With r²SCAN, we obtain for cadmium-site germanium in Cd1 O1 [Fm$\bar{3}$m, cubic] (1 in 16) a substitution energy E$_{sub}$ of 0.46 eV.
Calculations on palladium-site gold (site 1 of 3) in Ca6 Pd5 [C2/m, monoclinic] (1 in 15) with r2SCAN+SOC (remark: doubtful: it includes the strain energy of another functional's geometry) yield a substitution energy E$_{sub}$ of -0.39 eV.
Calculations on iridium-site ruthenium in Ge2 Ir2 Sr1 [I4/mmm, tetragonal] (1 in 10) with HSE06 yield a substitution energy E$_{sub}$ of 0.17 eV.
With r²SCAN, we obtain for cobalt-site iron in Ag1 Co1 Nb1 Ru1 [Pmmm, orthorhombic] (1 in 8) a substitution energy E$_{sub}$ of 0.14 eV.
Calculations on cobalt-site iron in Co1 Li2 S4 Sn1 [Pc, monoclinic] (1 in 4) with r2SCAN+rVV10 (remark: doubtful: it includes the strain energy of another functional's geometry) yield a substitution energy E$_{sub}$ of -0.07 eV.
With r²SCAN, we obtain for silicon-site arsenic in Pd2 Si1 [Fm$\bar{3}$m, cubic] (1 in 8) a substitution energy E$_{sub}$ of 0.96 eV.
Calculations on nitrogen-site boron in Z-phase NbCrN (1 in 8) with PBEsol yield a substitution energy E$_{sub}$ of 2.27 eV.
Calculations on indium-site silicon (site 1 of 2) in Cu1 In1 S5 Zn3 [P1, triclinic] (1 in 4) with HSE06 yield a substitution energy E$_{sub}$ of 2.03 eV.
Calculations on vanadium-site indium in Nb1 O5 V1 [Pnma, orthorhombic] (1 in 4) with BEEF-vdW (remark: doubtful: it includes the strain energy of another functional's geometry) yield a substitution energy E$_{sub}$ of 7.74 eV.
With HSE06, we obtain for scandium-site tungsten (5-fold site) in Al1 Ru2 Sc8 [Cm, monoclinic] (1 in 24) a substitution energy E$_{sub}$ of 2.20 eV.
Calculations on nitrogen-site phosphorus (site 1 of 4) in ordered Sc$_{0.5}$Al$_{0.5}$N [C2/m, monoclinic] (1 in 16) with MS-PBEl yield a substitution energy E$_{sub}$ of 3.67 eV.
Calculations on scandium-site antimony (15-fold site) in Sc5 Si3 [P6$_{3}$/mcm, hexagonal] (1 in 20) with r2SCAN+SOC (remark: doubtful: it includes the strain energy of another functional's geometry) yield a substitution energy E$_{sub}$ of 1.72 eV.
Calculations on platinum-site nickel (next to 1 Mn and 11 Pt) in Mn1 Pt8 [I4/mmm, tetragonal] (1 in 24) with PBEsol yield a substitution energy E$_{sub}$ of 0.07 eV.
Calculations on aluminum-site zinc (4-fold site) in Al3 Cu1 Pt4 Sr2 [P$\bar{4}$m2, tetragonal] (1 in 12) with HSE06 yield a substitution energy E$_{sub}$ of 0.56 eV.
With r²SCAN, we obtain for silicon-site boron in zircon-type ZrSiO$_{4}$ (1 in 8) a substitution energy E$_{sub}$ of 4.23 eV.
Calculations on niobium-site rhenium in D022 NbAl$_{3}$ (1 in 9) with PBEsol yield a substitution energy E$_{sub}$ of 1.45 eV.